{"formula": "MoW4O12", "sg": "C2/m, No. 12", "case": "(110) surface", "xc": "DFT-r2SCAN", "surface energy σ [J/m²]": 1.11}
{"formula": "LiP", "sg": "P21/c, No. 14", "xc": "DFT-HSE06", "computed direct band gap [eV]": 1.80}
{"formula": "inverse spinel Mg2SnO4", "sg": "Imma", "xc": "DFT-r2SCAN", "atomic volume [Å^3/atom]": 11.5}
{"formula": "MgNi2F6", "sg": "P42/mnm", "case": "transition: Néel", "xc": "HSE06 fit to orders, Monte Carlo", "Néel temperature from HSE06 energy mapping [K]": 15}
{"formula": "BaSc2O4", "sg": "C2/c", "xc": "DFT-r2SCAN", "ρ [g/cm^3]": 4.94, "formation energy with respect to competing phases [meV atom⁻¹]": -1, "cohesive energy per atom [eV atom⁻¹]": 6.67}
{"formula": "Mg3P2", "sg": "P-3m1, No. 164", "case": "(20-21) surface", "xc": "DFT-r2SCAN", "surface energy σ [J/m²]": 0.80}
{"formula": "CsTe2S4", "sg": "P1, No. 1", "xc": "DFT-r2SCAN", "shear modulus G [GPa]": 4, "Young's modulus (Y) [GPa]": 11}
{"formula": "ternary skutterudite Sn3Co2Se3", "case": "(10-11) surface, NSP calculation", "xc": "DFT-r2SCAN", "remark": "may be polar", "surface energy σ [J/m²]": 0.84}
{"formula": "MnCeBa2O5", "sg": "Pnma, No. 62", "xc": "r²SCAN+U", "ρ [g/cm^3]": 5.87, "formation energy with respect to competing phases [meV atom⁻¹]": 10}
{"formula": "Sc2OS2", "sg": "C2/m, No. 12", "xc": "DFT-r2SCAN", "shear modulus G [GPa]": 44, "Young's modulus (Y) [GPa]": 110}
{"formula": "Ga6Ti", "sg": "P63/mmc, No. 194", "case": "(10-10) surface", "xc": "DFT-r2SCAN", "surface energy σ [J/m²]": 0.76}
{"formula": "GaV2N MAX phase", "xc": "DFT-r2SCAN", "max. atomic moment [μB]": 0.81, "μ0M [T]": 0.00, "magnitude of the spin polarisation of the Fermi-level density of states [%]": 0.00, "magnetic energy difference ΔE = E_other − EFM (lowest-energy other order) [meV per magnetic atom]": -10}